{"formula": "4H-silicon carbide", "case": "Ru_{Si} center, 4H polytype, charge +1, spin 1/2, on the hexagonal site of Si, about C1 symmetry, nucleus: Si with 4 C at 1.87 to 1.91 Å, 3.11 Å from the atom with the most spin", "xc": "r2SCAN on HSE06 geometries", "remark": "sensitive to the k-mesh; rough, as it's sensitive to the k-mesh; the isotropic part lacks core polarization", "isotropic ²⁹Si hyperfine coupling a [MHz]": -19.6, "axial ²⁹Si hyperfine coupling b (A∥ = a + 2b) [MHz]": -2.59}